formula, symmetry, theory, result
monoclinic Cs1 Ge1 O2 Rb1 S1, C2/m, r2SCAN with spin–orbit coupling, spin splitting of the valence band 0.00 meV; valence-band spin-splitting strength αv 0.00 eV Å; conduction-band spin splitting 0.00 meV; conduction-band spin-splitting coefficient α 0.00 eV Å
hexagonal C2 Ge1 Hf4 Zn1, P-6m2, DFT-r2SCAN, mean atoms-in-molecules (AIM) charge on Hf 1.68 e; mean atoms-in-molecules (AIM) charge on Zn -1.07 e; mean atoms-in-molecules (AIM) charge on Ge -1.16 e; mean atoms-in-molecules (AIM) charge on C -2.25 e
hexagonal Bi2 Ru1 Ti6, P-62m, DFT-r2SCAN, electric field gradient (EFG) Vzz at ruthenium nuclei 16.7 ×10²¹ V/m²; asymmetry parameter η of the Ru EFG tensor 0.01; size of the Ru NMR quadrupolar coupling CQ 186 MHz; maximum ruthenium nuclear quadrupole resonance (NQR) frequency 55.8 MHz; electric field gradient (EFG) Vzz at bismuth nuclei 14.2 ×10²¹ V/m²; asymmetry parameter η of the Bi EFG tensor 0.03
triclinic O7 Si2 Sn2, P-1, DFT-r2SCAN, mean atoms-in-molecules (AIM) basin volume for Sn 15.6 Å^3; mean atoms-in-molecules (AIM) basin volume for Si 2.8 Å^3; mean atoms-in-molecules (AIM) basin volume for O 14.5 Å^3
monoclinic O8 P2 Rb1 Tc1, C2/m, DFT-r2SCAN, net spin moment 0.17 μB per atom
rhombohedral Al9 Ca1 La2, R-3m, DFT-r2SCAN, volume 21.0 Å3/atom
cubic B1 Sb1 Sc3, Pm-3m, DFT-r2SCAN, "L* 71; CIELAB a* (+ red, − green) 6; b* value -1; CIELAB chroma 6"
Li8TcO6, R-3, r2SCAN shifted to the HSE06 gap, photon energy at which the direct absorption coefficient reaches 1 μm⁻¹ 3.64 eV; computed energy difference ΔE (absorption onset minus band gap) 0.13 eV; photon energy at which the direct absorption coefficient reaches 10 μm⁻¹ 5.51 eV; coefficient of direct absorption for 589 nm light 0.00 per μm; theoretical maximum power conversion efficiency of a 0.5 μm thick solar cell from direct absorption 0.8 %
Mg3Mo2O8(OH)2, P21/c, r2SCAN shifted to the HSE06 gap, photon energy at which the direct absorption coefficient reaches 1 μm⁻¹ 5.67 eV; computed energy difference ΔE (absorption onset minus band gap) 0.02 eV; photon energy at which the direct absorption coefficient reaches 10 μm⁻¹ 5.78 eV; coefficient of direct absorption for 589 nm light 0.00 per μm; theoretical maximum power conversion efficiency of a 0.5 μm thick solar cell from direct absorption 0.0 %
K2PuF7, C2/c, DFT-r2SCAN, Pu–F nearest-neighbor distance 2.13 Å; K–F nearest-neighbor distance 2.65 Å
tetragonal Al1 Ga2 Zn1, P4/mmm, DFT-r2SCAN, volume 16.3 Å3/atom
Zn2Ga4Al, R-3m, DFT-r2SCAN, volume 17.0 Å3/atom
Li3Hg2Tl, P4/mmm, DFT-r2SCAN, Drude plasma frequency 7.75 eV; square root of the mean-square Fermi velocity 12.1 ×10⁵ m/s; figure of merit ρ0λ 10.2 ×10⁻¹⁶ Ω m²; minimum plasma frequency 6.96 eV; largest intraband plasma frequency 8.12 eV; ρλ product along the best axis 9.36 ×10⁻¹⁶ Ω m²
MgMnIn4S8, R3m, DFT-r2SCAN, ΔE to next VB (same spin) 0.35 eV
tetragonal Ag1 In2, I4_1/amd, DFT-r2SCAN, ρλ figure of merit along the worst transport axis 15.3 ×10⁻¹⁶ Ω m²
MgS, R3m, DFT-HSE06, computed bandgap 4.53 eV